First-principles data

| Formula | Symmetry | System | Theory | Mean distance from Al to 2 O neighbours (for the defect's Al) [Å] | Net spin moment [μB] |
|---|---|---|---|---|---|
| alpha-quartz SiO2 | #154 | complex formed by an aluminum atom occupying a silicon lattice site and a sulfur atom occupying an oxygen lattice site (AlSi–SO), charge state +2, C1 symmetry | DFT (r2SCAN) | 1.686 | 1 |